First-principles data

As measured, H4SiO4 (phase not stated) has a formation enthalpy of -1481.1 kJ/mol (298 K). r²SCAN gives Si2O3(OH)2·3H2O (P1) a formation energy of -1.7 eV/atom.
r²SCAN predicts that LaLuIr$_4$P$_4$ (P4mm) has a formation energy of -1.1 eV/atom.
r²SCAN predicts that V2SiB2 (P63/mmc) has a formation energy of -0.7 eV/atom.
HSE06 predicts that KCo$_2$F$_6$ (F$\bar{4}$3m) has a formation energy of -2.5 eV/atom.
HSE06 gives sodium bismuth tetrafluoride (Pmmn) a formation energy of -2.5 eV/atom.
r²SCAN predicts that Ba3Ga2O5Cl2 (I4/mmm) has a formation energy of -2.6 eV/atom.
r²SCAN gives Ba$_4$CaPtIn$_2$ (Fmmm) a formation energy of -0.5 eV/atom.
r²SCAN gives TiPdAs (P$\bar{6}$2m) a formation energy of -0.8 eV/atom.